Computed values

## Si-N bond scission by aqueous H2SO4 in Si(NH2)3-NHSiH3 (a model cluster for Si3N4), 1 M pre-complexed etchant, +3 explicit H2O, associative route
r²SCAN-D4/SMD//B3LYP-D4 results
remark: this method missed its lab check; probably overstates the barrier, as another protonated group would leave first; ωB97M-V's Si-N barriers are far below those from measured etch rates
activation free energy at 25 °C (largest rise from the reactants or any earlier minimum): 55.9 kJ mol⁻¹
log10 of the reaction rate per bond in 1/s from the Eyring equation at 25 °C with the preassociated etchant complex at 1 M: 3.0

## the aqueous oxidation of the Si-H bond of Si(SiH3)3-H (a cluster model of silicon) by H2O2, 3 further explicit waters, etchant at 1 mol/L, an alternative to the lowest path found, one-step oxidation
ωB97M-V/C-PCM//B3LYP-D4 results
remark: this method missed its lab check; a closed shell was kept, though an open one is lower; probably too high, as this functional overestimates saddles with a long O-O bond
activation free energy at 25 °C (largest rise from the reactants or any earlier minimum): 181.3 kJ mol⁻¹

## the aqueous cleavage of the W-O bond of WO2(OH)-OWO2OH (a cluster model of WO3) by H2SO4, 3 further explicit waters, etchant at 1 mol/L, its parts already together, a path on which the metal first binds the new group
r²SCAN-D4/SMD//B3LYP-D4 results
remark: this method missed its lab check; a lower path may exist; the metal has fewer neighbors than in many solids, so may react far more easily than its film; the metal may hold too few waters; ωB97M-V's barriers on metals are below measured ones; forms with a further bridge, which can be much lower, were left out
activation free energy at 25 °C (largest rise from the reactants or any earlier minimum): 42.6 kJ mol⁻¹
log10 of the reaction rate per bond in 1/s from the Eyring equation at 25 °C with the preassociated etchant complex at 1 M: 5.3

## aqueous Si(OH)2F-OSiH3 + H3PO4 + H3O⁺ reaction (Si–O cleavage, SiO2 cluster model), 1 M pre-complexed etchant, +3 explicit H2O, associative route
PBE0-D3(BJ)/SMD//B3LYP-D4 results
remark: this method missed its lab check
activation free energy at 25 °C (largest rise from the reactants or any earlier minimum): 60.1 kJ mol⁻¹
log10 of the reaction rate per bond in 1/s from the Eyring equation at 25 °C with the preassociated etchant complex at 1 M: 2.3

## the aqueous oxidation of the Si-Si bond of Si(OH)3-SiH3 (a cluster model of silicon) by peracetic acid, 3 further explicit waters, etchant at 1 mol/L, multistep oxidation
r²SCAN-D4/SMD//B3LYP-D4 results
remark: this method missed its lab check
activation free energy at 25 °C (largest rise from the reactants or any earlier minimum): 75.1 kJ mol⁻¹
log10 k (Eyring, per bond, k in s⁻¹, 25 °C, 1 M etchant): -0.4

## aqueous Si-Si bond oxidation reaction SiH(SiH3)F-SiH3 + H2O2 (cluster model of silicon), 3 additional explicit water molecules, 1 M etchant, stepwise oxidation
ωB97M-V/C-PCM//B3LYP-D4 results
remark: this method missed its lab check
activation free energy at 25 °C (largest rise from the reactants or any earlier minimum): 83.8 kJ mol⁻¹
log10 k (Eyring, per bond, k in s⁻¹, 25 °C, 1 M etchant): -1.9

## HF attack on an In(OH)2(H2O)-OIn(OH)2(H2O) cluster representing In2O3 with In–O bond rupture in aqueous medium, microsolvated by 3 additional H2O, etchant at 1 M, associative route (new group binds the metal first), not the lowest identified
ωB97M-V/SMD//B3LYP-D4 results
remark: this method missed its lab check; the metal has fewer neighbors than in many solids, so may react far more easily than its film; the metal may hold too few waters; ωB97M-V's barriers on metals are below measured ones; forms with a further bridge, which can be much lower, were left out
activation free energy at 25 °C (largest rise from the reactants or any earlier minimum): 65.9 kJ mol⁻¹

## aqueous cleavage of the B-O bond of [B(OH)2(OOH)-OH]⁻ by H2O2 (keeping its O-O bond), 3 further explicit waters, etchant at 1 mol/L, an alternative to the lowest path found, dissociative path
ωB97M-V/SMD//B3LYP-D4 results
remark: this method missed its lab check
activation free energy at 25 °C (largest rise from the reactants or any earlier minimum): 68.4 kJ mol⁻¹

## cleavage of the Si–O bond by aqueous OH⁻ in the SiF3-OSi(OH)F2 cluster model of SiO2, 3 additional explicit water molecules, 1 M etchant, associative mechanism
PBE0-D3(BJ)/SMD//B3LYP-D4 results
remark: this method missed its lab check
activation free energy at 25 °C (largest rise from the reactants or any earlier minimum): 63.1 kJ mol⁻¹
log10 k (Eyring, per bond, k in s⁻¹, 25 °C, 1 M etchant): 1.7

## the aqueous cleavage of the Si-H bond of Si-H on the dimer of a nine-atom cage cut from Si(100) and capped with H (a cluster model of silicon) by water, 3 further explicit waters, in pure water, associative path
ωB97M-V/SMD//B3LYP-D4 results
remark: this method missed its lab check
activation free energy at 25 °C (largest rise from the reactants or any earlier minimum): 138.6 kJ mol⁻¹
log10 of the per-bond transition state theory rate in s⁻¹ at 25 °C in pure H2O: -11.5

## aqueous cleavage of the Si-H bond of SiH-H on an edge of a ten-atom cage cut from silicon and capped with H, as on a (100) face (a cluster model of silicon) by HF2⁻, 3 additional explicit water molecules, 1 M etchant, associative mechanism
LC-ωPBE-D3(BJ)/SMD//B3LYP-D4 results
remark: this method missed its lab check; a structure keeps a stray imaginary mode; the vibrations don't confirm a saddle; B3LYP-D4 and ωB97M-V disagree, so the saddle may be misplaced
activation free energy at 25 °C (largest rise from the reactants or any earlier minimum): 109.1 kJ mol⁻¹
log10 k (Eyring, per bond, k in s⁻¹, 25 °C, 1 M etchant): -6.3

## HF-induced Si–C bond scission in Si(CH3)3–CH3 (low-k OSG cluster model) in water, microsolvated by 3 additional H2O, c(etchant) = 1 mol/L, direct path without an adduct
r²SCAN-D4/SMD//B3LYP-D4 results
remark: this method missed its lab check
activation free energy at 25 °C (largest rise from the reactants or any earlier minimum): 150.5 kJ mol⁻¹
log10 k (Eyring, per bond, k in s⁻¹, 25 °C, 1 M etchant): -13.6

## hydrolytic cleavage of Ge–H by liquid water in the Ge(SiH3)3–H cluster representing SiGe, +3 explicit H2O, pure H2O, direct, no adduct
DLPNO-CCSD(T)/CBS//B3LYP-D4 plus ωB97M-V/SMD solvation results
remark: this method missed its lab check; ωB97M-V's barriers for Ge and SiGe are far above those from measured etch rates
activation free energy at 25 °C (largest rise from the reactants or any earlier minimum): 216.3 kJ mol⁻¹
log10 of the per-bond transition state theory rate in s⁻¹ at 25 °C in pure H2O: -25.1

## the aqueous cleavage of the Si-Br bond of SiH(SiH3)2-Br (a cluster model of silicon after a halogen's etch) by water (helped by HF), 3 further explicit waters, etchant at 1 mol/L, an alternative to the lowest path found, direct path with no adduct
ωB97M-V/C-PCM//B3LYP-D4 results
remark: this method missed its lab check
activation free energy at 25 °C (largest rise from the reactants or any earlier minimum): 47.2 kJ mol⁻¹

## the aqueous oxidation of the Si-Sb bond of SiH2(OH)-SbH2 (a cluster model of antimony-doped silicon) by H2O2, 3 further explicit waters, etchant at 1 mol/L, multistep oxidation
ωB97M-V/C-PCM//B3LYP-D4 results
remark: this method missed its lab check
activation free energy at 25 °C (largest rise from the reactants or any earlier minimum): 88.8 kJ mol⁻¹
log10 k (Eyring, per bond, k in s⁻¹, 25 °C, 1 M etchant): -2.8

## reaction SiH2F-SiH3 + H2O (Si-Si cleavage, aqueous, Si cluster model), associative reaction in pure water with 3 more waters included explicitly
LC-ωPBE-D3(BJ)/SMD//B3LYP-D4 results
remark: this method missed its lab check; the vibrations don't confirm a saddle
activation free energy at 25 °C (largest rise from the reactants or any earlier minimum): 104.5 kJ mol⁻¹
log10 of the per-bond transition state theory rate in s⁻¹ at 25 °C in pure H2O: -5.5

## aqueous cleavage of the Si-Cl bond of Si(SiH3)3-Cl (a cluster model of silicon after a halogen's etch) by HO2⁻ (keeping its O-O bond), microsolvated by 3 extra waters, 1 mol/L etchant, associative route, not the most favorable path found
PBE0-D3(BJ)/SMD//B3LYP-D4 results
remark: this method missed its lab check; rough, as a constrained structure stands in for a saddle
activation free energy at 25 °C (largest rise from the reactants or any earlier minimum): 40.4 kJ mol⁻¹

## H3O⁺-assisted cleavage of the Si-N bond in SiH2(NH2)-NHSiH3 (a model cluster for hydrogen-rich silicon nitride or polysilazane) by aqueous HF, reactants plus 3 explicit H2O, preformed etchant complex conc. 1 M, associative mechanism, alt. to lowest path found
ωB97M-V/C-PCM//B3LYP-D4 results
remark: this method missed its lab check; rough, as a constrained structure stands in for a saddle; ωB97M-V's Si-N barriers are far below those from measured etch rates
activation free energy at 25 °C (largest rise from the reactants or any earlier minimum): 20.9 kJ mol⁻¹

## Ga–N bond oxidation in GaCl2(H2O)-NH2 (GaN cluster model) by aqueous H2O2, 3 additional explicit water molecules, 1 M etchant, stepwise oxidation
PBE0-D3(BJ)/SMD//B3LYP-D4 results
remark: this method missed its lab check; the metal has fewer neighbors than in many solids, so may react far more easily than its film; the metal may hold too few waters; ωB97M-V's barriers on metals are below measured ones
activation free energy at 25 °C (largest rise from the reactants or any earlier minimum): 158.3 kJ mol⁻¹
log10 k (Eyring, per bond, k in s⁻¹, 25 °C, 1 M etchant): -14.9

## cleavage of the Si–Ge bond by aqueous HF2⁻ in the SiH(OH)2-GeH3 cluster model of SiGe, 3 additional explicit water molecules, 1 M etchant, associative mechanism
ωB97M-V/SMD//B3LYP-D4 results
remark: this method missed its lab check; ωB97M-V's barriers for Ge and SiGe are far above those from measured etch rates
activation free energy at 25 °C (largest rise from the reactants or any earlier minimum): 45.6 kJ mol⁻¹
log10 k (Eyring, per bond, k in s⁻¹, 25 °C, 1 M etchant): 4.8
log_10 of the second-order transition-state theory rate constant per bond in M⁻¹ s⁻¹ (25 °C, dilute limit): 4.8

## aqueous cleavage of the Ge-Ge bond of Ge(GeH3)(OH)2-GeH3 (a cluster model of germanium) by water (helped by F⁻), microsolvated by 3 extra waters, 1 mol/L etchant, associative route, not the most favorable path found
PBE0-D3(BJ)/SMD//B3LYP-D4 results
remark: this method missed its lab check; ωB97M-V's barriers for Ge and SiGe are far above those from measured etch rates
activation free energy at 25 °C (largest rise from the reactants or any earlier minimum): 112.4 kJ mol⁻¹

## aqueous Si(OSiH3)2F-OSiH3 + H3PO4 + H3O⁺ reaction (Si–O cleavage, SiO2 cluster model), 1 M pre-complexed etchant, +3 explicit H2O, associative route
PBE0-D3(BJ)/SMD//B3LYP-D4 results
remark: this method missed its lab check
activation free energy at 25 °C (largest rise from the reactants or any earlier minimum): 61.5 kJ mol⁻¹
log10 of the reaction rate per bond in 1/s from the Eyring equation at 25 °C with the preassociated etchant complex at 1 M: 2.0

## aqueous cleavage of the Si-Cl bond of Si(OSiH3)3-Cl (a cluster model of SiO2 with leftover Cl) by water (helped by HF), 3 additional explicit waters, etchant concentration 1 mol/L, direct mechanism with no adduct formation, alternative to the lowest-energy path located
ωB97M-V/SMD//B3LYP-D4 results
remark: this method missed its lab check
activation free energy at 25 °C (largest rise from the reactants or any earlier minimum): 59.7 kJ mol⁻¹

## aqueous SiH2(GeH3)-GeH3 + HF + H3O⁺ reaction (Si–Ge cleavage, SiGe cluster model), with 3 extra waters treated explicitly, 1 mol L⁻¹ preassembled etchant, direct pathway involving no adduct
PBE0-D3(BJ)/SMD//B3LYP-D4 results
remark: this method missed its lab check; ωB97M-V's barriers for Ge and SiGe are far above those from measured etch rates
activation free energy at 25 °C (largest rise from the reactants or any earlier minimum): 129.3 kJ mol⁻¹
log10 of the reaction rate per bond in 1/s from the Eyring equation at 25 °C with the preassociated etchant complex at 1 M: -9.9